| Crystal | Symmetry | Functional | Young's modulus (Hill average) [GPa] | Elastic constant C11 [GPa] | Elastic constant C12 [GPa] | Elastic constant C13 [GPa] | Elastic constant C33 [GPa] | Elastic constant C44 [GPa] |
|---|---|---|---|---|---|---|---|---|
| Ta2Co3NiSi4 | P-4m2 | DFT-PBEsol | 272.5 | 332.7 | 167.9 | 167.8 | 373.3 | 100.2 |